ordered In0.75Al0.25Sb0.5As0.5 (R3m, No. 160), +2.4% biaxial strain in the (0001) plane, other dimensions held by DFT (PBEsol) → density of states within about 0.2 eV of the Fermi level 0.044 states/eV per atom, energy relative to the unstrained cell 12.04 meV/atom, mean in-plane stress, positive in tension 2.548 GPa
BaScGa (P4/nmm) by r2SCAN meta-GGA → density 4.514 g/cm³, mean distance to the nearest neighbour 3.033 Å, lattice constant a 4.952 Å, lattice constant c 7.560 Å, mean distance from the Ga site to its 4 nearest neighbours 2.834 Å
Mg3Be3Se4Te2 (P3m1) by DFT (PBEsol) → formation energy -0.7 eV per atom
K6B2AsP3 (P1, No. 1) by BEEF-vdW → electron effective mass 0.59 electron masses
Ce3AlN (Pm-3m, No. 221) by MACE-MPA-0 (machine-learned potential) (remark: without LO-TO splitting) → highest zone-center phonon 329 cm⁻¹
Fe2CoPt2Ni (P4mm, No. 99) by r2SCAN meta-GGA → magnetic moment 1.6 μB per atom
PbCr2O6 (P-31m, No. 162) by DFT (PBEsol) → magnetic moment 0.2 μB per atom
TiCu5 (F-43m, No. 216) by EAM (force field) (remark: without LO-TO splitting) → highest zone-center phonon 390 cm⁻¹
Ga5AlN6 (Pmm2, No. 25) by GFN1-xTB (tight binding) → volume 13 Å³ per atom
ThSi2-type YSi2, +1.5% biaxial strain in the (001) plane, other dimensions held by r2SCAN meta-GGA → lowest optical phonon at the zone centre (negative if imaginary) 102.5 cm⁻¹
MgAs4 (P21/c, No. 14) by PET-MAD-S 1.6+D3(BJ) (machine-learned potential) → formation energy -0.3 eV per atom; vs lab value: MgAs4 (P41212): formation enthalpy = -126 kJ/mol, or -0.261 eV/atom (298 K)
MgPdInSn (P3m1, No. 156) by PET-MAD-S 1.6 (machine-learned potential) → volume 23 Å³ per atom
Ti3Nb3Al2C4 (P-3m1, No. 164) by r2SCAN meta-GGA → phonon-limited resistivity at 300 K 39 μΩ cm
CaLaZn (I4mm, No. 107) by WC → density of states within about 0.2 eV of the Fermi level 0.889 states/eV per atom, mean Fermi velocity 2.704 10⁵ m/s, Drude plasma energy (mean over directions) 2.948 eV, Drude plasma energy (in the basal plane) 3.553 eV, Drude plasma energy (along c) 0.912 eV, resistivity times mean free path, ρλ (mean over directions) 22.25 10⁻¹⁶ Ω m²
Ni3InSn2 (P6/mmm), +3% biaxial strain in the (0001) plane by DFT (PBEsol) → density of states within about 0.2 eV of the Fermi level 0.370 states/eV per atom, energy relative to the unstrained cell 22.14 meV/atom, mean in-plane stress, positive in tension 6.498 GPa
Ti4RuAg (P4/mmm, No. 123) by DFT (PBEsol) → phonon-limited resistivity at 300 K 18 μΩ cm